Calculated properties

PET-MAD-S 1.6 (machine-learned potential) predicts that PtPdSi4 in R-3m has a volume of 15.2 Å³ per atom. PBEsol gives Co₃Ni₃Sn₄S₄ in Cm, no. 8 (+0.8% biaxial strain in the (001) plane) a volume of 15.4 Å³ per atom. PBE+U predicts that Li₂CdMnF₇ in Imma, no. 74 has a formation energy of -2.73 eV per atom. LDA+U gives wolframite-type NiWO₄ (+3% uniaxial strain along [100], other dimensions held) (remark: not the ground state) a net magnetic moment of 0.33 μB per atom. GLLB-SC predicts that an ultrathin sheet of Bi₂S₃ (-2% biaxial strain in its plane) has a theoretical band gap of 2.40 eV. r2SCAN predicts that AuBiF4 in Cmmm has a formation energy of -1.67 eV per atom. PBE+U predicts that MnSbO₃F in P2₁/c, no. 14 has a volume of 13.1 Å³ per atom. PBE gives YInGaN3 in Imm2 a theoretical band gap of 0.52 eV. PET-OMat-S (machine-learned potential) gives Al₂PBi in R3m, no. 160 a volume of 26.6 Å³ per atom. HSE06@PBE gives HfZrO4 in R-3m a theoretical smallest direct gap of 5.614 eV. PBEsol gives Li4Mg2SiSn in Cmm2 (+2% uniaxial strain along [001], other dimensions held) an energy relative to the unstrained cell of 1.120 meV/atom and a uniaxial stress, positive in tension of 1.194 GPa. PBEsol gives Cd₂SnO₄ in Pbam, no. 55 (remark: doubtful: it includes the strain energy of another functional's geometry) a formation energy of -1.38 eV per atom. rigid-ion Morse (force field) predicts that BaAl₂SnO₆ in R32, no. 155 (at 1.5 GPa) has a volume of 11.0 Å³ per atom. PBE+D3(BJ) gives In6Ga6TeS2Se9 in P31m (+1.2% biaxial strain in the (0001) plane) a strain normal to the (0001) plane of -0.673 %. PBEsol predicts that PdNi₃Si₄ in Pm, no. 6 has a shortest distance from Ni to its first shell of neighbours of 2.236 Å and a longest distance from Ni to its first shell of neighbours of 2.741 Å. r2SCAN predicts that Y₂HfTiO₇ in Cm, no. 8 has a mean electron effective mass of 2.44 electron masses.